clean (111) surface of silicon in its 2×2 adatom reconstruction, reaction SiH2Br2(g) → SiH2Br* + Br* (dissociative adsorption; SiH2Br goes to the Si rest atom and Br to the Si adatom) at an adatom and the nearest rest atom (bare Si and bare Si), 1.54 nm² cell; transition-state theory on rev-vdW-DF2//r2SCAN+rVV10 (remark: r2SCAN+rVV10 missed its lab check on barriers; a lower path may exist); log10 r (r in s⁻¹ per free site), from the gas phase at 1 Torr and 400 °C: 2.0; log10 r (r in s⁻¹ per free site), from the gas phase at 1 Torr and 600 °C: 1.9; log10 r (r in s⁻¹ per free site), from the gas phase at 1 Torr and 800 °C: 1.9; log10 r (r in s⁻¹ per free site), from the gas phase at 1 Torr and 1000 °C: 1.9; lg(k/s⁻¹), adsorbed state → TS, at 400 °C: 10.0; lg(k/s⁻¹), adsorbed state → TS, at 600 °C: 10.6
CF2 adsorbed on GaN(0001), with three Cl for every four top Ga atoms, coverage 0.95 per nm², intact; ωB97M-V//r2SCAN+rVV10 (remark: not checked against measurements; the slab has an unscreened polarization field; a bond of the surface opens); adsorption energy (negative if bound): -0.73 eV